{"compound": "Co2Al3", "space_group": "P-3m1", "method": "DFT-r2SCAN", "incompressibility [GPa]": 125}
{"compound": "cubic indium(III) nitride", "method": "r²SCAN+rVV10", "incompressibility [GPa]": 143, "expt.": "InN (wurtzite, P63mc): bulk modulus 140 GPa (300 K, adiabatic, derived from measured elastic constants)"}